DFT results

| formula | symmetry | system | method | remark | result |
|---|---|---|---|---|---|
| B2 ScCu | Pm-3m | - | PBEsol + Boltzmann transport with electron-phonon scattering | the same calculation in r2SCAN missed its lab check on Hall coefficients for a constant mean free path | ordinary Hall effect (OHE) coefficient at 295 K (weak field, negative for electrons) 0.437 ×10⁻¹⁰ m³/C; phonon-limited Hall mobility μ<sub>H</sub> at 295 K 2.1 cm² V⁻¹ s⁻¹ |
| pristine Mo(110) | - | tricarbonyl(trimethylenemethane)ruthenium adsorbed on a full inhibitor layer of aniline (bound by aniline → C6H6N* + ½ H2; 2.6 per nm²), less one molecule per cell,, 1.54 nm² periodic slab, gas held at 10 Pa | transition-state theory on optB88-vdW//r²SCAN+rVV10 | not checked against measurements; the adsorbed molecule has taken so much charge that it has all but reacted; with estimated vibrations | log10(equilibrium coverage) of the molecularly adsorbed species at 250 °C, as a fraction of sites and with reactions neglected 0.0 |
| dried a-SiO<sub>2</sub> slab with a free OH coverage of 1.4 nm⁻² and strained Si exposed at the surface | - | O atom (in C3H6O; bonded to C, and to Si of the surface) of reacted acetone (inserted into a surface Si-O bond), 0.69 nm⁻² coverage | PBEsol ΔSCF on r²SCAN+rVV10 geometries | its lab check passed, but had no case like this; one small patch, and a learned potential made the glass; the surface is metastable, as it has a lower form; other products may be lower | O 1s binding energy (referenced to the vacuum level of the adsorbate-free surface, calibrated to one measured line) 537.98 eV; O 1s binding energy shift relative to the substrate peak -0.19 eV |
| InGaZnO4 | P2/m | Li on Zn's site next to interstitial H, with its cations ordered, net spin 1 μB at charge +1 and 0 μB at charge 0 | HSE06 hybrid DFT | from an extrapolated curve; such barriers missed their lab check, and real ones can be far lower | electron capture barrier from Marcus theory (initial charge state +1) 0.87 eV; classical hole capture barrier at charge 0 from the configuration coordinate diagram 0.15 eV; nonradiative hole capture barrier in the Marcus approximation, charge state 0 before capture 0.17 eV |
| OH-covered monoclinic HfO<sub>2</sub>(-111) (2.3 terminal OH nm⁻², 2.3 bridging OH nm⁻²) | - | band of the O-H stretch of OH bonded to two Hf (one mode per cell) at the reacting site after the step OH* + EtSH → SEt* + H2O, 1.3 nm² supercell | rev-vdW-DF2 | the product may have lower forms | mean length of the bonds involved in the stretch 0.973 Å |
| the reaction OH* → H* + O* on Ru(0001) precovered with 5.9 I per nm² | - | 1.02 nm² cell | r²SCAN+rVV10//rev-vdW-DF2 | not checked against measurements | reaction energy E<sub>rxn</sub>, non-interacting separate adsorbates -0.29 eV |
| β-Si<sub>3</sub>N<sub>4</sub>(0001) with 6.0 × 10¹⁴ cm⁻² OH and 6.0 × 10¹⁴ cm⁻² NH | - | tricarbonyl(cycloheptatriene)molybdenum adsorbed, 1.50 nm² surface unit cell | transition-state theory on ωB97M-V//r²SCAN+rVV10 | not checked against measurements; the slab has a lower form | activation energy for molecular desorption from the Arrhenius equation at 250 °C 0.75 eV; log10 of the rate constant for non-dissociative desorption in s⁻¹ at 150 °C 9.2; log10 of the rate constant for non-dissociative desorption in s⁻¹ at 250 °C 10.9; log10 of the rate constant for non-dissociative desorption in s⁻¹ at 350 °C 12.0; log10 of the rate constant for non-dissociative desorption in s⁻¹ at 450 °C 12.8 |
| bare W(110) | - | bis(diethylamino)silane adsorbed on a full inhibitor layer of butanethiol (bound by BuSH → C4H9* + S* + ½ H2; 2.7 per nm²), 1.48 nm² cell | r²SCAN+rVV10 | not checked against measurements | ΔE<sub>ads</sub> for the molecularly adsorbed state (negative = stable) -0.91 eV |
| the gas-phase reaction TiHCl3 → TiCl2 + HCl | - | - | PBE0-D3(BJ) | - | absolute wavenumber of the transition state's imaginary normal mode 427 cm^-1; Ti···H separation in the TS structure for the bond undergoing scission 2.401 Å; Ti···Cl separation in the TS structure for the bond undergoing scission 2.495 Å; Cl-H distance of the forming bond at the TS 1.321 Å |